{"formula": "face-centered cubic gold", "case": "In–vacancy pair moving on the Au sublattice, path: the lowest for long-range travel", "xc": "GGA-PBEsol", "Em [eV]": 0.64}
{"formula": "non-crystalline In–Ga–Zn oxide with [In]:[Ga]:[Zn] = 3:2:1", "case": "O atom (bonded to 3 In and 1 Ga; 2.84 Å from the defect) at interstitial H (charge -1; as a hydroxyl; nearest metals Ga at 2.4 Å, In at 2.5 Å, In at 2.8 Å, In at 3.0 Å and In at 3.6 Å)", "xc": "HSE06 on r²SCAN geometries", "remark": "such values missed their lab check; a learned potential made the glass; it may ionize in a larger cell; metals trap two of the electrons, and in HSE06 such forms are almost never as stable as charge +1; the sign means little, as η is near 1", "C_Q(¹⁷O) [MHz]": 2.23}
{"formula": "Zr(NEtMe)4 adsorbed on hydroxylated bixbyite Y2O3(111), with 3.1 bridging OH per nm²", "case": "molecularly adsorbed at 0.52 per nm²", "xc": "HSE06-D3//r²SCAN+rVV10", "remark": "not checked against measurements", "adsorption energy E_ads (negative = exothermic) [eV]": -2.52}
{"formula": "the reaction BH3* → BH2* + H* on Mo(321) precovered with 3.6 N(CH3)2 per nm²", "case": "1.11 nm² cell", "xc": "harmonic transition-state theory on r²SCAN+rVV10//rev-vdW-DF2", "remark": "the same calculation in rev-vdW-DF2 missed its lab check on clean surfaces' barriers; any barrier to entering the layer is left out", "log10(sr) at 300 °C, with sr the reactive sticking coefficient without blocking by the layer": 0.0}
{"formula": "zirconium(III) nitride", "sg": "Fm-3m", "case": "shear plane (110), shear direction [1-10], remaining stresses zero", "xc": "r²SCAN", "stiffness of the softest long-wavelength acoustic mode at a shear strain of 10.5% [GPa]": 85.6}
{"formula": "rearranged fluorinated m-HfO2(-111) with surface F, after HF adsorption to a coverage of 3.1 nm⁻²", "case": "removal of one surface atom as HfF4(g), 1.31 nm^2 surface supercell", "xc": "r²SCAN+rVV10", "remark": "not checked against measurements; a rebuilt layer, which a real surface needn't reach; an upper bound", "lowest removal energy found among the sites, with any ligands supplied by the surface [eV]": 2.75}
{"formula": "adsorbed SiH4 on the silicon-terminated (210) surface of HfSi (indexed with b < c < a)", "xc": "detailed balance with unit sticking on RPBE//rev-vdW-DF2", "remark": "the same calculation in rev-vdW-DF2 missed its lab check on binding energies", "common logarithm of the desorption rate coefficient k_des in s⁻¹ at 200 °C": 10.5, "common logarithm of the desorption rate coefficient k_des in s⁻¹ at 300 °C": 11.5, "common logarithm of the desorption rate coefficient k_des in s⁻¹ at 400 °C": 12.1}
{"formula": "Ni(tmeda)(CH3)Cl adsorbed on Al-terminated NiAl(100)", "case": "tmeda: tetramethylethylenediamine", "xc": "rev-vdW-DF2", "remark": "this method missed its lab check; a bond is so stretched that an adsorbate may be little more than its pieces", "E_form (ref. Ni(s), CH4(g), NH3(g), HCl(g), H2(g)) [eV]": 2.72}
{"formula": "amorphous Mo2C with one added Ge atom", "case": "largest-void insertion with ionic relaxation, mean of the per-site values", "xc": "PBEsol on r²SCAN geometries", "remark": "the same calculation in r2SCAN missed its lab check; a learned potential made the glass; some hops end in hardly any well; some hops don't start from their lowest state; single hops understate the barrier to diffusion", "minimum single-hop barrier [eV]": 1.86, "solution energy at the saddle point of the lowest-barrier hop, relative to bulk Ge [eV]": 2.79}
{"formula": "BAs (F-43m) with Si on 1.56% of the As sites (5.7×10²⁰ cm⁻³)", "case": "periodic array of neutral dopants, at the undoped r2SCAN lattice, no spin-orbit coupling", "xc": "HSE06 on r²SCAN geometries", "remark": "not checked against measurements", "Fermi energy measured down from the top of the valence band in the dopant-free host with as many holes and a uniform neutralizing background [eV]": 0.253}
{"formula": "MgO", "sg": "Fm-3m", "case": "Ag on Mg's site, charge +1, spin 1, about Oh symmetry, nucleus: Mg with 6 O at 2.08 to 2.13 Å, 3.01 Å from the atom with the most spin, mean of 12 alike", "xc": "HSE", "remark": "the isotropic part lacks core polarization", "A_iso(²⁵Mg) [MHz]": 0.52, "anisotropic ²⁵Mg hyperfine coupling constant b (A∥ = a + 2b) [MHz]": -0.09}
{"formula": "the reaction RuCl2(CO)3* → RuCl(CO)3* + Cl* on Al-terminated RuAl(100) precovered with 3.7 Cl per nm²", "case": "1.07 nm² cell", "xc": "harmonic transition-state theory on r²SCAN+rVV10//rev-vdW-DF2", "remark": "the same calculation in rev-vdW-DF2 missed its lab check on clean surfaces' barriers; the barrier may be too high, as the path starts above the reactants' lowest state; the search may have missed a lower arrangement of the layer; may be too fast, as any rise to the separated fragments isn't counted", "lg(k_fwd/s⁻¹) at 200 °C": 2.1, "lg(k_fwd/s⁻¹) at 300 °C": 3.9, "lg(k_fwd/s⁻¹) at 400 °C": 5.2, "log10(sr) at 300 °C, with sr the reactive sticking coefficient without blocking by the layer": 0.0}
{"formula": "beta-Si3N4", "sg": "P63/m", "case": "C on Si's site next to C on Si's site, net spin 1 μB at charge +1 and 0 μB at charge 0, in a metastable form at charge 0", "xc": "HISS", "remark": "the pair isn't bound at some charges; such barriers missed their lab check, and real ones can be far lower", "classical barrier to hole trapping by the defect in charge state 0, from configuration-coordinate curves [eV]": 0.26, "Marcus hole-capture barrier, q = 0 [eV]": 0.21}
{"formula": "hydrogenated amorphous carbon (a-C:H, 36 at.% H, C96H54 cell)", "case": "reaction C-C + HBr → C-Br + H-C of one molecule with one C-C bond, cleaving one typical 1.58 Å bond, attacked C center with 2 H and 2 C ligands, leaving C with 1 H and 3 C, angles to the bond at the leaving atom 101°, 106° and 113°", "xc": "transition-state theory on r²SCAN+rVV10", "remark": "not checked against measurements; the glass is a bond-switching model; the highest of 2 saddles; no tunnelling or back reaction", "log10 prefactor (s⁻¹, incl. ZPE term, 900 °C)": 13.0}
{"formula": "gas-phase protolysis Pt(CH2CHCH2)2 + CH3C(O)OH → Pt(CH2CHCH2)(CH3C(O)O) + CH3CHCH2", "xc": "ωB97M-V//ωB97X-D3(BJ)", "remark": "this method missed its lab check on activation energies; part of the path wasn't followed, so the barrier may be higher", "activation enthalpy ΔH‡ at 298 K for the singlet pathway from isolated reactants [kJ/mol]": 54.5}
{"formula": "tungsten silicide", "sg": "I4/mmm", "case": "vacancy-mediated Ir diffusion, W-site substitutional–vacancy pair, vacancy also on the W site", "xc": "RPBE on r²SCAN geometries", "remark": "the same calculation in r2SCAN missed its lab check; may not be converged with the cell's size; an upper bound", "diffusion activation energy at constant vacancy concentration [eV]": 5.94}
{"formula": "the reaction SiH2I2* → SiHI2* + H* on Si-terminated NiSi2(111) precovered with 7.8 CO per nm²", "case": "1.15 nm² cell", "xc": "harmonic transition-state theory on optB88-vdW//rev-vdW-DF2", "remark": "the same calculation in rev-vdW-DF2 missed its lab check on clean surfaces' barriers; the layer has a lower arrangement that the search missed; the surface itself rearranges; counts from the reactant's rearranged layer; the top may be too high, as its layer is in a higher form than the reactant's; the layer is metastable", "log10(sr) at 300 °C, with sr the reactive sticking coefficient without blocking by the layer": -8.2}
{"formula": "tetragonal (P42/nmc) HfO2 with Sc on 6.25% of the cation sites and compensating vacancies on 1.56% of the O sites", "case": "clamped to the polar phase's (111) plane at +3% biaxial strain, in its own lowest orientation, one quasi-random Hf30Sc2O63 cell", "xc": "LDA", "remark": "the same calculation in r2SCAN+rVV10 missed its lab check; the tetragonal cell is distorted, and is tetragonal only on average", "energy relative to the polar orthorhombic Pca2_1 film [meV per formula unit]": -1.2}
{"formula": "N replacing O near the interface of an amorphous Al2O3 layer on amorphous InGa3Zn2O8", "case": "1.8 Å into the amorphous Al2O3 from interface 1, at a site bonded to 2 Al + 1 Ga, Fermi level at the VBM of amorphous InGa3Zn2O8, against N2 molecules and O2 molecules", "xc": "HISS", "remark": "one site in one model; includes a wider rearrangement of the stack; not converged with the cell's size; not checked against measurements", "formation energy, charge state +3 [eV]": -1.57}
{"formula": "hydroxylated α-cristobalite SiO2(101) (single silanols, 4.9 OH/nm²)", "case": "band of the O-H stretch of weakly hydrogen-bonded OH bonded to Si (the lower in wavenumber of 2 such; 3 modes per cell) at the reacting site before the step O-H* + Si(nPr)(OMe)3 → O-Si(nPr)(OMe)2* + MeOH, supercell cross-section 1.6 nm²", "xc": "r²SCAN+rVV10", "remark": "such values missed their lab check in r2SCAN+rVV10", "intensity-weighted band center in the harmonic approximation [cm-1]": 3696, "harmonic band position after H → D exchange [cm-1]": 2692}
{"formula": "zinc blende aluminium arsenide", "sg": "F-43m", "case": "Ti(i) migration, path: the lowest for long-range travel, charge +1", "xc": "HSE", "remark": "not checked against measurements", "Em [eV]": 1.97, "pressure derivative of the migration barrier, dE_m/dP [Å3]": 12.0, "rate of change of the diffusion barrier with equibiaxial tensile strain in the (001) plane [meV/%]": -59, "lower limit over orientations of the slope of hopping barrier versus tensile strain, uniaxial loading along [110] [meV/%]": -45, "largest (most positive) strain coefficient of the migration energy among orientations, under uniaxial tension along [110] [meV/%]": -13}
{"formula": "barium zirconium oxide", "sg": "Pm-3m", "case": "cubic perovskite phase, loaded in tension along [100] under uniaxial-stress conditions", "xc": "r²SCAN", "remark": "past the first instability in r2SCAN", "lateral strain ε_lat normal to the plane containing the load axis and [010] at 20% longitudinal tensile strain [%]": -3.0, "lateral strain ε_lat normal to the plane containing the load axis and [010] at 22.5% longitudinal tensile strain [%]": -3.2, "lateral strain ε_lat normal to the plane containing the load axis and [010] at 25% longitudinal tensile strain [%]": -3.4, "lateral strain ε_lat normal to the plane containing the load axis and [010] at 27.5% longitudinal tensile strain [%]": -3.7}
{"formula": "HfSiO4", "sg": "I41/amd", "case": "W on Si's site", "xc": "DD-RSH-CAM", "nearest-neighbour W–O distance, charge state -1 [Å]": 1.92, "W off-site displacement, q = -1 [Å]": 0.00, "nearest-neighbour W–O distance, charge state -4 [Å]": 1.87, "W off-site displacement, q = -4 [Å]": 0.45}
{"formula": "the gas-phase ligand exchange WF6 + Ga(CH3)3 → W(CH3)F5 + Ga(CH3)2F", "xc": "PBE0-D3(BJ)//ωB97X-D3(BJ) (ωB97X-V for some structures)", "remark": "not checked against measurements", "activation enthalpy ΔH‡ at 298 K for the singlet pathway from isolated reactants [kJ/mol]": 53.3}
{"formula": "HF-induced splitting of the Si–N bond in a water-solvated silicon nitride cluster (SiF3-NHSiH3)", "case": "4 additional explicit water molecules, 1 M etchant, associative pathway, not the lowest path found", "xc": "LC-ωPBE-D3(BJ)/SMD//B3LYP-D4", "remark": "this method missed its lab check; ωB97M-V's Si-N barriers are far below those from measured etch rates", "maximum Gibbs energy rise from the reactants or any minimum to a later transition state at 25 °C [kJ/mol]": 49.0}
{"formula": "Mn_5 on clean Si(100)-p(2×2) with buckled dimers", "case": "lowest-energy isomer identified, without surface reaction", "xc": "rev-vdW-DF2", "remark": "the same calculation in r2SCAN+rVV10 missed its lab check; an atom lies within the surface; the flat form isn't level", "average binding energy per atom of the supported cluster, free-atom reference (positive = bound) [eV]": 3.11}
{"formula": "a shorted capacitor of tetragonal (P4mm) PbZr0.5Ti0.5O3 (001) between Ir(001) electrodes", "case": "16 cation planes thick, ending in (Zr,Ti)O2 below and PbO above, ordered alloy, fcc Ir strained to fit the film, abrupt single-domain model", "xc": "LDA on r²SCAN+rVV10 geometries", "remark": "not checked against measurements", "energy per unit area for upward polarization relative to downward [J m-2]": -0.57}
{"formula": "antiparallel bilayer of CaBr2 in the CdI2 structure undergoing interlayer sliding from AbC AcB to AbC BaC stacking", "case": "stacking listed bottom to top, anions in uppercase", "xc": "r²SCAN+rVV10", "a (fixed at the monolayer value) [Å]": 4.223}
{"formula": "rhodium monosilicide", "sg": "Pnma", "case": "vacancy-mediated Ag diffusion, Rh sublattice, paired with V_Rh, lattice parameters b < a < c", "xc": "r²SCAN", "silver Bader net charge in the minimum-energy state [e]": -0.19, "magnetic moment of Ag in the lowest-energy state [μ_B]": 0, "defect-induced volume change upon relaxation, lowest-energy state [Å3]": -1.4, "closest Ag-Si contact in the lowest-energy structure [Å]": 2.47, "closest Ag-Rh contact in the lowest-energy structure [Å]": 2.82}
{"formula": "YAl3N4", "sg": "Cm", "case": "Be on the Al site, chemically ordered alloy, 2a site, 4 N neighbors, mean bond length 1.92 Å", "xc": "r²SCAN", "remark": "the spin is unsure; this charge state isn't settled", "m_loc(Be), q = +2, PAW-sphere projection [μ_B]": -0.01, "m_loc(Be), q = 0, PAW-sphere projection [μ_B]": -0.01}
{"formula": "amorphous Si3N4 with one added Ti atom", "case": "EF − E_VBM = Eg/2", "xc": "r²SCAN+rVV10 on r²SCAN geometries", "remark": "not checked against measurements; a learned potential made the glass; no lower charge was tried; the guest binds to a flaw of the glass in some cells", "equilibrium charge state [e]": 1}
{"formula": "Rh", "sg": "Fm-3m", "case": "C-N pair (interstitial C and interstitial N), 108-site supercell, 4.05 Å apart, sharing 1 host neighbour, C beside 6 Rh, N beside 6 Rh", "xc": "RPBE on rescaled r²SCAN geometries", "remark": "not checked against measurements", "pair binding energy (positive when binding is favorable) [eV]": -0.230}